DFT results

HSE06 at r2SCAN's lattice predicts that the Zr_La–N_O complex in hexagonal La₂O₃ (Cs-symmetric center with net charge -2 at a 6-coordinated oxygen position) has a length of the defect's N-Zr bond of 2.063 Å.